Relaxed structures from a DFT study of Cu on In's site in InAl3As4 (P-43m)

They can include metastable forms and reference structures, such as a clean host or a free molecule. Learned potentials proposed many of the starting structures, and made any amorphous part.

A periodic cell (Al18As24CuIn5, charge +1, net moment 1 μB), relaxed in DD-RSH-CAM with forces of up to 0.12 eV/Å left:
48
Lattice="-5.7807 -5.7807 5.7807 -5.7807 5.7807 5.7807 -5.7807 0 -11.5614" pbc="T T T"
As -7.324 1.528 -7.266
Al -8.702 -2.942 -5.829
In -5.816 -0.016 -5.778
Al -8.694 2.964 -5.777
As -10.132 -4.401 -4.359
As -7.335 -1.549 -4.302
As -10.06 1.531 -4.305
Al -11.601 -2.948 -2.931
Al -2.907 -0.052 -2.894
Al -8.69 -0.008 -2.92
Al -5.778 2.867 -2.884
Al -11.525 2.959 -2.939
As -10.058 -1.557 -1.557
As -13.051 1.537 -1.571
As -7.304 -4.295 -1.529
As -4.33 -1.512 -1.526
As -15.869 -1.35 -1.469
As -7.297 1.473 -1.508
As -10.055 4.284 -1.494
In -11.554 -0.009 -0.057
Al -8.681 -2.918 -0.008
In -5.799 -0.014 0.035
Al -8.676 2.867 -0.009
As -10.059 -4.299 1.511
As -7.295 -1.562 1.537
As -13.034 -1.502 1.5
As -1.535 -1.378 1.475
As -10.059 1.477 1.492
As -7.297 4.284 1.477
As -4.318 1.534 1.551
Al -5.759 -2.957 2.916
Al -14.455 -0.042 2.87
Al -8.666 -0.011 2.897
Al -2.942 0.039 2.926
Al -11.589 2.863 2.861
Al -5.811 2.969 2.92
As -10.023 -1.549 4.279
As -4.302 -1.52 4.278
As -7.289 1.53 4.272
As -7.251 -4.407 4.354
Al -8.674 2.943 5.734
Al -8.664 -2.938 5.821
In -11.546 -0.013 5.751
In -5.794 0.015 5.774
Cu -5.794 5.651 5.783
As -7.283 -1.516 7.271
As -10.035 1.519 7.253
Al -8.651 0.017 8.631

A periodic cell (Al18As24CuIn5, charge +1, net moment 3 μB), relaxed in DD-RSH-CAM:
48
Lattice="-5.7807 -5.7807 5.7807 -5.7807 5.7807 5.7807 -5.7807 0 -11.5614" pbc="T T T"
As -7.31 1.52 -7.273
Al -8.696 -2.91 -5.826
In -5.795 -0.011 -5.777
Al -8.703 2.907 -5.753
As -10.134 -4.345 -4.357
As -7.317 -1.537 -4.295
As -10.054 1.485 -4.276
Al -11.604 -2.915 -2.919
Al -8.673 -0.024 -2.897
Al -2.886 -0.027 -2.877
Al -11.533 2.909 -2.929
Al -5.787 2.871 -2.888
As -7.305 -4.291 -1.539
As -10.058 -1.55 -1.537
As -4.302 -1.51 -1.513
As -13.067 1.527 -1.547
As -7.3 1.49 -1.504
As -10.066 4.277 -1.513
Al -8.678 -2.92 -0.01
In -11.563 -0.016 -0.042
In -5.798 -0.011 0.017
Al -8.681 2.885 -0.009
As -1.461 -1.447 1.436
As -10.054 -4.288 1.517
As -13.057 -1.511 1.494
As -7.3 -1.546 1.517
As -10.063 1.489 1.484
As -4.3 1.525 1.532
As -7.294 4.28 1.491
Al -5.764 -2.916 2.901
Al -14.474 -0.029 2.855
Al -8.689 -0.024 2.878
Al -2.885 0.025 2.876
Al -11.577 2.873 2.867
Al -5.835 2.91 2.913
As -7.233 -4.343 4.341
As -10.043 -1.544 4.271
As -4.275 -1.503 4.251
As -7.31 1.484 4.261
As -4.352 4.342 4.339
Al -8.661 2.906 5.738
Al -8.666 -2.91 5.812
In -11.558 -0.015 5.753
In -5.789 0 5.77
Cu -5.79 5.752 5.774
As -7.307 -1.494 7.292
As -10.055 1.52 7.261
Al -8.698 0.027 8.672

A periodic cell (Al18As24CuIn5, net moment 2 μB), relaxed in DD-RSH-CAM with forces of up to 0.11 eV/Å left:
48
Lattice="-5.7807 -5.7807 5.7807 -5.7807 5.7807 5.7807 -5.7807 0 -11.5614" pbc="T T T"
As -7.246 -1.4 -10.092
As -7.303 1.507 -7.268
Al -8.682 -2.892 -5.833
In -5.765 0.009 -5.772
Al -8.699 2.918 -5.8
As -10.066 -4.282 -4.291
As -7.306 -1.514 -4.289
As -10.064 1.526 -4.279
Al -11.621 -2.9 -2.912
Al -5.782 -2.884 -2.898
Al -8.68 0.011 -2.907
Al -11.591 2.929 -2.926
Al -5.774 2.885 -2.89
Al -2.838 0.021 -2.846
As -7.302 -4.28 -1.524
As -10.063 -1.524 -1.538
As -4.268 -1.502 -1.514
As -15.851 -1.409 -1.462
As -13.066 1.512 -1.541
As -7.282 1.497 -1.501
As -10.064 4.261 -1.5
Al -8.675 -2.889 -0.003
In -11.569 0.001 -0.018
In -5.765 -0.005 0.016
Al -8.664 2.892 0.006
As -10.032 -4.276 1.524
As -13.06 -1.517 1.493
As -7.284 -1.521 1.518
As -10.06 1.503 1.498
As -4.274 1.527 1.518
As -7.281 4.287 1.508
Al -5.803 -2.935 2.923
Al -14.463 -0.047 2.879
Al -8.665 0.007 2.891
Al -2.888 0.005 2.885
Al -5.758 2.938 2.918
As -10.033 -1.52 4.269
As -4.288 -1.499 4.253
As -7.282 1.53 4.271
As -7.177 -4.363 4.396
Cu -5.826 5.648 5.734
Al -8.639 -2.925 5.764
In -11.545 -0.008 5.769
In -5.777 0.011 5.77
Al -8.639 2.934 5.798
As -7.3 -1.489 7.265
As -10.055 1.527 7.27
Al -8.685 0.005 8.656
